[DSH] Zn2MgS3 (space group P31m, #157): calculated widest gap near the Fermi level = 4.381 eV, calculated gap between filled and empty levels = 4.381 eV